Simulation summary

## vitreous Al3O3N, reaction Al-N + NH3 → Al-NH2 + H-N of one molecule with one Al-N bond, reaction at Al having 2 Al–O and 2 Al–N bonds, cleaving a representative 1.92 Å bond to N that is 4-fold coordinated by Al at 100°, 101° and 113° to the cleaved bond
r2SCAN on r2SCAN+rVV10 geometries results
remark: the same calculation in r2SCAN+rVV10 missed its lab check on reaction energies; a learned potential made the glass; other bonds change too; the search is unsure in glasses with a metal; includes a lasting rearrangement of the glass
E(product) − E(empty glass) − E(free molecule): 1.99 eV

## decomposition of surface-bound SiH2I2 to surface-bound SiH2I and I on Si-terminated PtSi(011) (b < a < c) bearing an Si precoverage of 15.8 per nm², A = 1.58 nm²
optB88-vdW//rev-vdW-DF2 results
remark: not checked against measurements; the surface itself rearranges; the layer rearranges into a lower form than its reference; the search may have missed a lower arrangement of the layer
energy of reaction with all species adsorbed separately: -1.55 eV

## reaction Rh(acac)3* → Rh(CH3C(O)CC(CH3)O)(acac)2* + H* on Al/Rh-terminated RhAl(110), acac: acetylacetonate
r2SCAN+rVV10//rev-vdW-DF2 results
remark: this method puts whole depositions too far uphill; the surface itself rearranges; close to its periodic image, so may depend on the cell's size
energy of reaction with all species adsorbed separately: -1.80 eV

## reaction of adsorbed hfac with adsorbed CH3OH to give adsorbed Hhfac and adsorbed CH3O on Ir(100), Hhfac: hexafluoroacetylacetone (enol), hfac: hexafluoroacetylacetonate
r2SCAN+rVV10//rev-vdW-DF2 results
remark: not checked against measurements
energy of reaction with all species adsorbed separately: -0.40 eV

## decomposition of surface-bound N2H4 to surface-bound NH2NH and H on Ru(0001) with 5.9 coadsorbed CH3 per nm², A = 1.02 nm²
optB88-vdW//rev-vdW-DF2 results
remark: not checked against measurements
energy of reaction with all species adsorbed separately: -0.64 eV

## the reaction SiHI2* → SiHI* + I* on Co/Si-terminated CoSi2(110)
optB88-vdW//rev-vdW-DF2 results
remark: not checked against measurements
energy of reaction with all species adsorbed separately: -0.16 eV

## reaction CH2CHCH2* + O* → CH2CCH2* + OH* on the Pt(111) surface
RPBE//rev-vdW-DF2 results
remark: not checked against measurements
energy of reaction with all species adsorbed separately: 0.21 eV

## SiH4* → SiH3* + H* on Co/Si-terminated CoSi(100) with 1.9 (Cp) per nm² already adsorbed, A = 1.56 nm²
optB88-vdW//rev-vdW-DF2 results
remark: not checked against measurements
energy of reaction with all species adsorbed separately: -0.28 eV

## amorphous Si3N4 with 4.3 F and 4.3 NH per nm², etch step (*N)2(*NH)SiF + HF(g) + HF(g) → (*N)(*NH)SiF2 + *NH + HF(g) (HF breaking the Si-N back bond (to *N), with a second HF as the proton's relay), at the Si that starts bonded to F at 1.59, N at 1.69, N at 1.80 and N at 1.84 Å, whose 1.80 Å bond breaks, 1.16 nm² cell
RPBE//r2SCAN+rVV10 results
remark: not checked against measurements; its edge-sharing tetrahedra may be unusually reactive; one patch of a glass that a learned potential made; one site of one small amorphous model; the surface is metastable, as it has a lower form
reaction energy before product desorption (relative to isolated reactants): 0.04 eV

## chlorinated monoclinic HfO2(-111), with 9.2 Cl per nm², ligand transfer Cl* + HCOOH → HCOO* + HCl, which hands HCOO to a top Hf atom (originally bonded to 4 O and 3 Cl), 1.31 nm² cell
rev-vdW-DF2//r2SCAN+rVV10 results
remark: not checked against measurements; a far lower form of the product probably exists; includes the strain of a crowded layer; the product has a lower form
reaction energy at infinite separation of both reactants and products: 0.23 eV

## the reaction Al(CH3)2Cl* → Al(CH3)Cl* + CH3* on Al/Ru-terminated RuAl(110)
rev-vdW-DF2 results
remark: this method puts whole depositions too far uphill
energy of reaction with all species adsorbed separately: -0.22 eV

## the reaction Rh(CH2CHCHCH2)(Cp)* + H* → Rh(CH2CHCHCH2)* + CpH* on Rh(100)
RPBE//rev-vdW-DF2 results
remark: this method puts whole depositions too far uphill; an adsorbate's ring lies on the surface, and has nearly left its metal
energy of reaction with all species adsorbed separately: -0.41 eV

## Ge(110) with a full layer of H, one on each top Ge atom, etch step (*Ge)(*GeH)GeF2 + F(g) → (*GeH)GeF3 + *Ge• (F• breaking the Ge-Ge back bond; once the site has reacted with 1 HF), cell area 1.36 nm²
HSE06-D3(BJ)//r2SCAN+rVV10 results
remark: not checked against measurements
energy of the product relative to the separated reactants: -3.35 eV

## the reaction Al(CH3CH(CH2)CH3)2(Cp)* → Al(CH3CH(CH2)CH3)(Cp)* + CH3CH(CH2)CH3* on Al-terminated D023-ZrAl3(110)
optB88-vdW//rev-vdW-DF2 results
remark: this method puts whole depositions too far uphill
energy of reaction with all species adsorbed separately: -0.43 eV

## bare InAs(110), etch step (*As)2(*AsF)InF → the surface without it + InF(g) (InF leaving; once the site has reacted with 1 F2), 1.57 nm² cell
rev-vdW-DF2//r2SCAN+rVV10 results
remark: not checked against measurements
ΔE to the separated products: 1.65 eV
product desorption energy: 1.35 eV

## elementary step CH3C(CH3)NCHCH* + * → CH3CCH3* + CHCHN* on Al-terminated NiAl(100)
r2SCAN+rVV10//rev-vdW-DF2 results
remark: not checked against measurements
energy of reaction with all species adsorbed separately: -0.83 eV